DFT (r2SCAN) run on TiRe2 in P63/mmc finished: volume = 16.1 Å3/atom
DFT (PBEsol) run on NbCu2 in Fd-3m, neutral Nb vacancy, 24-atom cell, Cu-rich finished: formation energy E_f = 2.05 eV